Computed values

Experimentally, undoped Mg2Ge (antifluorite, Fm-3m) has a band gap of 0.54 eV (298 K).
Q: What does DD-r2SCANH give for Be substituting for Mg in antifluorite Mg2Ge [Fm-3m] (1 in 32)?
A: The computed widest gap near the Fermi level is 0.659 eV and the computed gap between filled and empty levels is 0.659 eV.

Task: estimate the HSE06 hybrid DFT result for a neutral Cd-on-Te antisite defect (CdTe) (next to 4 Zn) in ordered Cd0.25Zn0.75Te [No. 115] (32-atom cell).
Answer: computed widest gap near the Fermi level 1.033 eV and computed gap between filled and empty levels 0.000 eV